First-principles data

Cs2BaZn3F12 [R-3m, no. 166]; DFT-r2SCAN; magnitude of CQ(Ba): 45.7 MHz; highest NQR transition frequency for Ba: 22.8 MHz; electric field gradient Vzz at Zn: 2.26 ×10²¹ V/m²; asymmetry parameter of the electric field gradient at Zn: 0.81; magnitude of CQ(Zn): 6.68 MHz; highest NQR transition frequency for Zn: 1.82 MHz
Dion–Jacobson CsBa2Nb3O10; DFT-r2SCAN; magnitude of CQ(Ba): 13.9 MHz; highest NQR transition frequency for Ba: 6.93 MHz
BaCoAs2 [Fmm2, no. 42]; DFT-r2SCAN; magnitude of CQ(Co): 32.1 MHz; highest NQR transition frequency for Co: 6.67 MHz
HfCrCo [Imma]; DFT-r2SCAN; magnitude of CQ(Cr): 11.9 MHz; highest NQR transition frequency for Cr: 6.69 MHz; electric field gradient Vzz at Co: 2.22 ×10²¹ V/m²; asymmetry parameter of the electric field gradient at Co: 0.38; magnitude of CQ(Co): 22.6 MHz; highest NQR transition frequency for Co: 4.77 MHz
Ca6MgZn [I4/mmm]; DFT-r2SCAN; magnitude of CQ(Zn): 3.34 MHz; highest NQR transition frequency for Zn: 1.00 MHz
TaNiSe3 [P2_1/m, no. 11]; r2SCAN+rVV10; magnitude of CQ(Ta): 1265 MHz; highest NQR transition frequency for Ta: 266 MHz
Ti3Ta2NbC6 [C2/m, no. 12]; DFT-r2SCAN; magnitude of CQ(Nb): 5.97 MHz; highest NQR transition frequency for Nb: 0.989 MHz
ordered Ba0.5Sr0.5ZnGe [P-3m1, no. 164]; DFT-r2SCAN; magnitude of CQ(Sr): 6.00 MHz; highest NQR transition frequency for Sr: 1.00 MHz; electric field gradient Vzz at Zn: 10.8 ×10²¹ V/m²; asymmetry parameter of the electric field gradient at Zn: 0.00; magnitude of CQ(Zn): 31.7 MHz; highest NQR transition frequency for Zn: 9.52 MHz
Mg4Zn3In [P4/mmm, no. 123]; DFT-r2SCAN; magnitude of CQ(In): 8.14 MHz; highest NQR transition frequency for In: 1.36 MHz
V2MoFe [P4/mmm]; DFT-r2SCAN; magnitude of CQ(Mo): 2.41 MHz; highest NQR transition frequency for Mo: 0.723 MHz; electric field gradient Vzz at Fe: -2.81 ×10²¹ V/m²; asymmetry parameter of the electric field gradient at Fe: 0.00
Zr2NiSb [P21/m]; DFT-r2SCAN; magnitude of CQ(Sb): 29.9 MHz; highest NQR transition frequency for Sb: 8.10 MHz
BaMgZn3 [P42/mmc]; DFT-r2SCAN; magnitude of CQ(Mg): 8.45 MHz; highest NQR transition frequency for Mg: 2.24 MHz
CaZn [Pnma, no. 62]; DFT-r2SCAN; magnitude of CQ(Zn): 11.1 MHz; highest NQR transition frequency for Zn: 3.17 MHz
ordered Rb0.5Li0.5Cl [Cmcm, no. 63]; r2SCAN+rVV10; magnitude of CQ(Li): 0.036 MHz; highest NQR transition frequency for Li: 0.018 MHz
NbPd3 [P6_3/mmc, no. 194]; DFT-r2SCAN; magnitude of CQ(Pd): 117 MHz; highest NQR transition frequency for Pd: 35.0 MHz
Ca2Ir5Ga4 [Fmmm, no. 69]; DFT-r2SCAN; magnitude of CQ(Ga): 48.5 MHz; highest NQR transition frequency for Ga: 26.0 MHz
ScZr2Al [I4/mmm, no. 139]; DFT-r2SCAN; magnitude of CQ(Zr): 3.11 MHz; highest NQR transition frequency for Zr: 0.932 MHz; electric field gradient Vzz at Al: 0.44 ×10²¹ V/m²; asymmetry parameter of the electric field gradient at Al: 0.00; magnitude of CQ(Al): 1.57 MHz; highest NQR transition frequency for Al: 0.471 MHz
Ra3MgTa2O9 [P-3m1, no. 164]; DFT-r2SCAN; magnitude of CQ(Ta): 250 MHz; highest NQR transition frequency for Ta: 53.5 MHz
Sr2InSn5 [Immm, no. 71]; DFT-r2SCAN; magnitude of CQ(In): 124 MHz; highest NQR transition frequency for In: 20.2 MHz
Ag6InAl [P4/mmm]; DFT-r2SCAN; magnitude of CQ(Al): 0.286 MHz; highest NQR transition frequency for Al: 0.086 MHz
Cs(BF4)2 [C2/m, no. 12]; DFT-r2SCAN; magnitude of CQ(B): 1.16 MHz; highest NQR transition frequency for B: 0.578 MHz
CsLiBaBr4 [P2_1/m, no. 11]; r2SCAN+rVV10; magnitude of CQ(Li): 0.035 MHz; highest NQR transition frequency for Li: 0.020 MHz; electric field gradient Vzz at Ba: -6.63 ×10²¹ V/m²; asymmetry parameter of the electric field gradient at Ba: 0.84; magnitude of CQ(Ba): 37.8 MHz; highest NQR transition frequency for Ba: 21.0 MHz
Ca2Cu4InSn3 [P-4m2, no. 115]; DFT-r2SCAN; magnitude of CQ(In): 137 MHz; highest NQR transition frequency for In: 22.9 MHz
Ba3NbAs3O [Pnma, no. 62]; r2SCAN+rVV10; magnitude of CQ(O): 0.210 MHz; highest NQR transition frequency for O: 0.061 MHz